formula & space group & theory & result \\
\hline
C16H40Br6Mg4O5 & I-4, #82 & r²SCAN+rVV10 & electron mass m* in the basal (ab) plane 0.81 m_e; c-axis electron effective mass 1.2 m_e \\
K2InCl4F & P4/mmm, #123 & r²SCAN+rVV10 & electron mass m* in the basal (ab) plane 0.51 m_e; c-axis electron effective mass 0.69 m_e \\
C16H12O2 & P21, #4 & r²SCAN+rVV10 & electron effective mass along b 5.1 m_e \\
Ba4Sn3O10 & Cmce, #64 & DFT (r2SCAN) & c-axis electron effective mass 0.37 m_e; electron effective mass along a 0.40 m_e; electron effective mass along b 0.46 m_e \\
K3YBi2Te6 & C2/m, #12 & r²SCAN+rVV10 & electron effective mass along b 0.30 m_e; electron effective mass along a 0.31 m_e; me* (⊥ ab) 8.1 m_e \\
HgAu2Se2 & C2/m, #12 & r²SCAN+rVV10 & conduction-band effective mass at 19° from the a axis 0.18 m_e; electron effective mass along b 1.2 m_e; electron effective mass in a direction tilted 19 degrees from the perpendicular to the ab plane 1.5 m_e \\
Ac3Mg2TaO9 & P-3m1 & DFT (r2SCAN) & electron mass m* in the basal (ab) plane 1.0 m_e; c-axis electron effective mass 0.54 m_e \\
Cs2AgI5 & Fmmm & r²SCAN+rVV10 & electron effective mass along b 0.15 m_e; c-axis electron effective mass 18 m_e \\